{"compound": "Be3CdHgSe5", "space_group": "Cc", "method": "r²SCAN+rVV10", "net magnetic moment μ [μB per atom]": 0.00}
{"compound": "VCuNa2O4", "space_group": "Pc", "method": "DFT (r2SCAN)", "net magnetic moment μ [μB per atom]": 0.00}
{"compound": "SnTi3Mn2O12", "space_group": "P21", "method": "r²SCAN+U", "remark": "the magnetic order is undecided", "net magnetic moment μ [μB per atom]": 0.33}
{"compound": "Pt3U", "space_group": "P63/mmc", "method": "DFT (r2SCAN)", "net magnetic moment μ [μB per atom]": 0.47}
{"compound": "VAg2RbSe3S", "space_group": "C2", "method": "DFT (r2SCAN)", "net magnetic moment μ [μB per atom]": 0.00}
{"compound": "AgBa2Si3", "space_group": "Fddd", "method": "DFT (r2SCAN)", "net magnetic moment μ [μB per atom]": 0.00}
{"compound": "Hf20Zn19N40", "space_group": "Cm", "method": "DFT (r2SCAN)", "net magnetic moment μ [μB per atom]": 0.00}
{"compound": "PbHf12MgGe4C6", "space_group": "P-6", "method": "DFT (r2SCAN)", "net magnetic moment μ [μB per atom]": 0.00}